Simulation summary

HfNb3N4 [C2/m, No. 12]
functional: r2SCAN
electronic density of states near the Fermi level (within about 0.4 eV): 0.292 states/eV per atom
energy relative to the Imm2 ordering: -4.617 meV atom⁻¹

Hf3Mo3C2N4 [P3m1, No. 156], biaxially strained by +1.5% in the (11-20) plane, cell otherwise fixed
functional: LDA
remark: doubtful
strain energy Es: 11.72 meV atom⁻¹

Zn3SeTe2 [P3m1, No. 156]
functional: GW (G0W0@LDA)
theoretical Eg^dir: 1.382 eV

Cs2HgS2 [Pbam, No. 55]
functional: LDA
cell volume per atom: 32.9 A^3/atom

CsCl-type CoAl
functional: PBE
electronic density of states near the Fermi level (within about 0.2 eV): 0.430 states/eV per atom
average Fermi velocity: 2.836 10⁵ m/s
directionally averaged bare plasma frequency: 3.964 eV
mean ρ0 × λ over crystal directions: 17.11 10⁻¹⁶ Ω m²

ordered LiGaS1.5Te0.5, freestanding sheet, lattice fixed to that of In2Ga2S3Te
functional: HSE06
remark: doubtful: the step to a band edge, which was taken from another method's bands, may not hold here
workfunction: 4.80 eV

GeBi2Te4 [R3m, No. 160]
functional: LDA
enthalpy of formation: -0.15 eV/atom
experimental value: GeBi2Te4 (R-3m): formation enthalpy = -149.8 kJ/mol (298 K, EMF)

ordered NbW0.5Mo0.5 [Cmm2, No. 35], under uniaxial strain of +1.6% in the [100] direction, other dimensions fixed
functional: PET-MAD-S 1.6 (machine-learned potential)
strain energy Es: 3.395 meV atom⁻¹
uniaxial stress σ (positive in tension): 3.979 GPa